formula & symmetry & system & method & remark & result \\
\hline
OsCl4 (osmium(IV) chloride) & Cmmm & - & GW (G0W0@r2SCAN) & - & theoretical energy gap 2.31 eV \\
wurtzite indium monoantimonide & - & under uniaxial strain of +2.4% in the [0001] direction, other dimensions fixed & SCAN & - & energy relative to the unstrained structure 5.252 meV/atom; uniaxial tensile stress (negative in compression) 2.151 GPa \\
Co2Ag2Ir3 & Cm & -0.8% biaxial strain parallel to (001) & HSE06 & doubtful: it relaxed to a cell whose proportions differ from the given one's by over 8% & electronic density of states near the Fermi level (within about 0.2 eV) 0.317 states/eV per atom; electron spin polarization in an energy window around EF -2.81 %; maximum site-projected spin moment 2.341 Bohr magnetons; energy relative to the unstrained structure 1.628 meV/atom; average of the two in-plane principal stresses (tension taken as positive) -2.265 GPa \\
TiCoPtZn & F-43m & - & r2SCAN+SOC & not the ground state & theoretical energy gap 0.00 eV \\